{"formula": "amorphous phase of In-Ga-Zn-O with 1:1:4 cation stoichiometry", "case": "O atom (bonded to 4 Zn at 1.92 to 2.03 Å), defect-free, melt-quenched sample 2", "xc": "LAK on r²SCAN geometries", "remark": "such values missed their lab check; a learned potential made the glass", "¹⁷O quadrupolar coupling constant C_Q [MHz]": 1.79}
{"formula": "amorphous InGaZnO4", "case": "O atom (bonded to 2 In and 1 Zn; 3.71 Å from the defect) at an O vacancy holding one H (charge +1; as H on metal; the missing O was bonded to 2 In and 1 Zn; nearest metals In at 2.0 Å, In at 2.2 Å, Zn at 2.6 Å, Ga at 3.4 Å and Ga at 3.6 Å)", "xc": "r2SCAN", "remark": "such values missed their lab check; a learned potential made the glass; includes a lasting rearrangement of the glass", "¹⁷O quadrupolar coupling constant C_Q [MHz]": 5.00, "quadrupolar asymmetry": 0.38}
{"formula": "amorphous phase of In-Ga-Zn-O with 1:3:2 cation stoichiometry", "case": "O atom (bonded to 1 In and 2 Ga; 3.36 Å from the defect) at an O vacancy holding one H (charge -1; as H on metal; the missing O was bonded to 3 Ga; nearest metals Ga at 1.4 Å, In at 2.1 Å, Zn at 2.4 Å, Ga at 3.3 Å and Ga at 3.4 Å)", "xc": "LAK on r²SCAN geometries", "remark": "such values missed their lab check; a learned potential made the glass; metals trap two of the electrons, and in HSE06 such forms are almost never as stable as charge +1", "¹⁷O quadrupolar coupling constant C_Q [MHz]": 5.10}
{"formula": "amorphous phase of In-Ga-Zn-O with 4:2:3 cation stoichiometry", "case": "O atom (bonded to 4 In at 2.15 to 2.36 Å), defect-free, melt-quenched sample 5", "xc": "HSE06 on r²SCAN geometries", "remark": "such values missed their lab check; a learned potential made the glass", "¹⁷O quadrupolar coupling constant C_Q [MHz]": 2.83}
{"formula": "amorphous phase of In-Ga-Zn-O with 3:1:1 cation stoichiometry", "case": "O atom (bonded to 3 In and 1 Ga; 2.54 Å from the defect) at an O vacancy holding one H (charge +1; as H on metal; the missing O was bonded to 3 In and 1 Ga; nearest metals Ga at 2.0 Å, In at 2.3 Å, In at 2.4 Å, In at 2.5 Å and In at 2.9 Å)", "xc": "LAK on r²SCAN geometries", "remark": "such values missed their lab check; a learned potential made the glass", "¹⁷O quadrupolar coupling constant C_Q [MHz]": -1.55}
{"formula": "amorphous phase of In-Ga-Zn-O with 2:2:1 cation stoichiometry", "case": "O atom (bonded to 1 In and 2 Ga; 3.12 Å from the defect) at interstitial H (charge +1; as a hydroxyl; nearest metals Ga at 2.4 Å, In at 2.6 Å, In at 2.7 Å, In at 3.0 Å and Ga at 3.3 Å)", "xc": "r2SCAN", "remark": "such values missed their lab check; a learned potential made the glass; includes a lasting rearrangement of the glass", "¹⁷O quadrupolar coupling constant C_Q [MHz]": 5.41, "quadrupolar asymmetry": 0.08}
{"formula": "amorphous In-Ga-Zn oxide (In:Ga:Zn = 5:1:3)", "case": "O atom (bonded to 2 In and 1 Ga; 2.90 Å from the defect) at an O vacancy holding one H (charge +1; as H on metal; the missing O was bonded to 3 In and 1 Zn; nearest metals In at 1.9 Å, In at 2.5 Å, In at 2.5 Å, Zn at 2.6 Å and In at 3.3 Å)", "xc": "HSE06 on r²SCAN geometries", "remark": "such values missed their lab check; a learned potential made the glass; includes a lasting rearrangement of the glass", "¹⁷O quadrupolar coupling constant C_Q [MHz]": 4.95}
{"formula": "amorphous phase of In-Ga-Zn-O with 2:1:1 cation stoichiometry", "case": "O atom (bonded to 1 In and 2 Ga; 2.85 Å from the defect) at interstitial H (charge -1; as H on metal; nearest metals In at 1.8 Å, Ga at 2.4 Å, In at 2.6 Å, In at 3.2 Å and Zn at 3.4 Å)", "xc": "HSE06 on r²SCAN geometries", "remark": "such values missed their lab check; a learned potential made the glass; usually not the lowest form at this charge; includes a lasting rearrangement of the glass", "¹⁷O quadrupolar coupling constant C_Q [MHz]": 6.79}
{"formula": "a-InGaO (In:Ga = 1:5)", "case": "O atom (bonded to 3 Ga; 2.87 Å from the defect) at interstitial H (charge +1; as a hydroxyl; nearest metals Ga at 2.3 Å, Ga at 2.6 Å, Ga at 2.6 Å, Ga at 2.7 Å and Ga at 2.9 Å)", "xc": "HSE06 on r²SCAN geometries", "remark": "such values missed their lab check; a learned potential made the glass", "¹⁷O quadrupolar coupling constant C_Q [MHz]": 3.52}
{"formula": "amorphous In-Ga-Zn oxide (In:Ga:Zn = 4:1:1)", "case": "O atom (bonded to 2 In and 1 Zn; 3.11 Å from the defect) at an O vacancy (charge +2; the missing O was bonded to 2 In and 2 Zn; nearest metals In at 2.0 Å, Zn at 2.4 Å, In at 2.7 Å, Zn at 2.8 Å and In at 3.4 Å)", "xc": "r2SCAN", "remark": "such values missed their lab check; a learned potential made the glass; includes a lasting rearrangement of the glass", "¹⁷O quadrupolar coupling constant C_Q [MHz]": 6.72, "quadrupolar asymmetry": 0.36}
{"formula": "amorphous In-Ga-Zn oxide (In:Ga:Zn = 1:2:1)", "case": "O atom (bonded to 1 In and 3 Zn; 2.96 Å from the defect) at interstitial H (charge -1; as a hydroxyl; nearest metals Ga at 2.4 Å, Zn at 2.5 Å, Zn at 2.5 Å, In at 2.6 Å and Ga at 2.8 Å)", "xc": "LAK on r²SCAN geometries", "remark": "such values missed their lab check; a learned potential made the glass; metals trap two of the electrons, and in HSE06 such forms are almost never as stable as charge +1", "¹⁷O quadrupolar coupling constant C_Q [MHz]": 0.92}
{"formula": "amorphous phase of In-Ga-Zn-O with 1:3:6 cation stoichiometry", "case": "O atom (bonded to 2 Ga and 2 Zn; 3.65 Å from the defect) at interstitial H (charge -1; as H on metal; nearest metals Zn at 1.6 Å, Ga at 2.4 Å, Zn at 2.8 Å, Zn at 2.9 Å and Zn at 3.0 Å)", "xc": "HSE06 on r²SCAN geometries", "remark": "such values missed their lab check; a learned potential made the glass; usually not the lowest form at this charge", "¹⁷O quadrupolar coupling constant C_Q [MHz]": 4.37}
{"formula": "amorphous phase of In-Ga-Zn-O with 3:1:2 cation stoichiometry", "case": "O atom (bonded to 3 In and 1 Zn at 2.02 to 2.27 Å), defect-free, melt-quenched sample 5", "xc": "r2SCAN", "remark": "such values missed their lab check; a learned potential made the glass", "¹⁷O quadrupolar coupling constant C_Q [MHz]": -1.06, "quadrupolar asymmetry": 0.81}
{"formula": "amorphous In-Zn oxide (In:Zn = 1:1)", "case": "O atom (bonded to 1 In and 3 Zn; 3.39 Å from the defect) at an O vacancy (charge 0; the missing O was bonded to 3 In; nearest metals In at 1.8 Å, In at 1.9 Å, In at 2.7 Å, Zn at 3.0 Å and Zn at 3.3 Å)", "xc": "HSE06 on r²SCAN geometries", "remark": "such values missed their lab check; a learned potential made the glass", "¹⁷O quadrupolar coupling constant C_Q [MHz]": -2.26}
{"formula": "amorphous phase of In-Ga-Zn-O with 10:1:1 cation stoichiometry", "case": "O atom (bonded to 1 In and 2 Ga at 1.84 to 2.15 Å), defect-free, melt-quenched sample 4", "xc": "HSE06 on r²SCAN geometries", "remark": "such values missed their lab check; a learned potential made the glass", "¹⁷O quadrupolar coupling constant C_Q [MHz]": 5.46}
{"formula": "amorphous In-Ga oxide (In:Ga = 3:1)", "case": "O atom (bonded to 2 In and 1 Ga at 1.78 to 2.08 Å), defect-free, quenched sample 4", "xc": "r2SCAN", "remark": "such values missed their lab check; a learned potential made the glass", "¹⁷O quadrupolar coupling constant C_Q [MHz]": 5.77, "quadrupolar asymmetry": 0.18}